DFT results

[r²SCAN] Sn₄SeTe₃ in C2/m, no. 12: density = 6.278 g cm⁻³, average nearest-neighbor distance = 3.094 Å, a-axis length = 14.74 Å, unit cell dimension b = 4.447 Å, cell parameter along the c axis = 7.673 Å, conventional-cell β = 99.84 °
[PBEsol] TlBiBr₄ in Cmmm, no. 65: density = 5.228 g cm⁻³, average nearest-neighbor distance = 2.902 Å, a-axis length = 10.28 Å, unit cell dimension b = 10.55 Å, cell parameter along the c axis = 4.294 Å, avg. NN distance at the Br site (3 neighbors) = 3.046 Å
[r²SCAN+rVV10] B4N3As in Amm2: density = 3.022 g cm⁻³, average nearest-neighbor distance = 1.546 Å, a-axis length = 2.714 Å, unit cell dimension b = 13.51 Å, cell parameter along the c axis = 9.601 Å, avg. NN distance at the As site (3 neighbors) = 1.753 Å
[PBEsol] Pt₂VSi in P2₁/m, no. 11: density = 13.52 g cm⁻³, average nearest-neighbor distance = 2.447 Å, a-axis length = 4.883 Å, unit cell dimension b = 4.399 Å, cell parameter along the c axis = 5.433 Å, conventional-cell β = 99.11 °
[PBEsol] ErHf₂Zr in Pmm2, no. 25: density = 11.10 g cm⁻³, average nearest-neighbor distance = 3.132 Å, a-axis length = 3.211 Å, unit cell dimension b = 5.109 Å, cell parameter along the c axis = 5.614 Å, avg. NN distance at the Er site (12 neighbors) = 3.207 Å
[r²SCAN] cobalt monogermanide (CoGe) in Pnma, no. 62: density = 8.524 g cm⁻³, average nearest-neighbor distance = 2.324 Å, a-axis length = 5.351 Å, unit cell dimension b = 3.145 Å, cell parameter along the c axis = 6.093 Å, avg. NN distance at the Co site (10 neighbors) = 2.562 Å; vs experiment: CoGe (Ni3Sn4 type, C2/m): density = 8.24 g/cm³ (pycnometric)
[PBE] TiSn₃O₈ in Immm, no. 71: density = 6.076 g cm⁻³, average nearest-neighbor distance = 2.023 Å, a-axis length = 6.356 Å, unit cell dimension b = 6.758 Å, cell parameter along the c axis = 6.769 Å, avg. NN distance at the Sn site (6 neighbors) = 2.087 Å
[PBEsol] NbV₄MoC₆ in P6̄m2, no. 187: density = 6.651 g cm⁻³, average nearest-neighbor distance = 2.122 Å, a-axis length = 2.872 Å, cell parameter along the c axis = 16.25 Å, avg. NN distance at the V site (6 neighbors) = 2.116 Å
[PBE+D3(BJ)] PbZrO₂Br₂ in P4mm, no. 99: density = 6.629 g cm⁻³, average nearest-neighbor distance = 2.505 Å, a-axis length = 3.761 Å, cell parameter along the c axis = 8.681 Å, avg. NN distance at the Pb site (4 neighbors) = 2.538 Å
[PBEsol] RhNi₅Al₆ in P4/mmm, no. 123: density = 6.446 g cm⁻³, average nearest-neighbor distance = 2.490 Å, a-axis length = 2.885 Å, cell parameter along the c axis = 17.28 Å, avg. NN distance at the Ni site (8 neighbors) = 2.485 Å
[PBE] 6H-SiC in P63mc: density = 3.175 g cm⁻³, average nearest-neighbor distance = 1.894 Å, a-axis length = 3.094 Å, cell parameter along the c axis = 15.18 Å, shortest distance between silicon and a neighbouring atom = 1.893 Å; vs experiment: density = 3.2 g/cm³ (α (6H)), a = 3.082, c = 15.12 Å (α, 298 K)
[PBEsol] AuCdGe8 in Cmmm: density = 7.211 g cm⁻³, average nearest-neighbor distance = 2.530 Å, a-axis length = 5.307 Å, unit cell dimension b = 12.54 Å, avg. NN distance at the Ge site (4 neighbors) = 2.602 Å
[PBE] rock-salt scandium monoarsenide: density = 4.814 g cm⁻³, average nearest-neighbor distance = 2.745 Å, a-axis length = 5.489 Å, avg. NN distance at the As site (6 neighbors) = 2.745 Å; vs experiment: a = 5.487 Å (NaCl type)
[PBEsol] YRu₃Si₂ in P6/mmm, no. 191: density = 7.876 g cm⁻³, average nearest-neighbor distance = 2.534 Å, a-axis length = 5.487 Å, cell parameter along the c axis = 3.625 Å, avg. NN distance at the Si site (6 neighbors) = 2.407 Å
[PBEsol] Hf₄Al₂CN in P3̄m1, no. 164: density = 10.43 g cm⁻³, average nearest-neighbor distance = 2.408 Å, a-axis length = 3.207 Å, cell parameter along the c axis = 14.20 Å, avg. NN distance at the Hf site (3 neighbors) = 2.231 Å
[PBE] Pt3TeO6 in R3: density = 9.841 g cm⁻³, average nearest-neighbor distance = 2.053 Å, a-axis length = 5.203 Å, cell parameter along the c axis = 17.46 Å, avg. NN distance at the Pt site (6 neighbors) = 2.241 Å